Computed values

Formula  System  Theory  Remark  Result
bare TiN(100)  reaction WOCl4 → WOCl3* + Cl* at a full inhibitor layer of butanethiol (bound by BuSH → C4H9S* + ½ H2; 5.6 per nm²), less one molecule per cell,, 1.78 nm² cell  r2SCAN+rVV10  not checked against measurements; a product has no bond to the surface, and might desorb; other bonds change too; the inhibitors move aside, over an unknown barrier; the reference layer relaxed to a lower form  reaction energy from the separated reactants to the adsorbed products -0.73 eV
amorphous HfO2 with 6.7 OH/nm²  reaction O-H* + Hf(NMe2)4 → O-Hf(NMe2)3* + HNMe2 (Hf(NMe2)4 = tetrakis(dimethylamido)hafnium) at a full inhibitor layer of benzotriazole (bound by benzotriazole + OH* → C6H4N3* + H2O; 4.2 per nm²), less one molecule per cell,, 1.19 nm² cell  optB88-vdW//r2SCAN+rVV10  not checked against measurements; a surface atom is drawn up, over an unknown barrier; one patch of a glass that a learned potential made  reaction energy from the separated reactants to the adsorbed products 0.22 eV; ΔE, separated reactants → separated products -0.37 eV
bare copper(111)  reaction Ru(chd)(CO)3 → Ru(CO)3* + chd* (Ru(chd)(CO)3 = tricarbonyl(1,3-cyclohexadiene)ruthenium) at a full inhibitor layer of 3-hexyne (bound by hexyne → C6H9* + ½ H2; 2.7 per nm²), less one molecule per cell,, 1.48 nm² cell  optB88-vdW//r2SCAN+rVV10  not checked against measurements; the inhibitors move aside, over an unknown barrier  reaction energy from the separated reactants to the adsorbed products -1.00 eV
Mo native oxide, modeled as a-MoO3 with 4.1 OH/nm²  reaction [C2H3O2]* + MoO2Cl2 → Cl* + [C2H3O2]MoO2Cl* at a full inhibitor layer of acetic acid (bound by AcOH + OH* → C2H3O2* + H2O; 4.1 per nm²), less one molecule per cell,, 1.46 nm² cell  rev-vdW-DF2//r2SCAN+rVV10  not checked against measurements; a structure isn't fully relaxed; one patch of a glass that a learned potential made; the reference layer relaxed to a lower form  reaction energy from the separated reactants to the adsorbed products -0.64 eV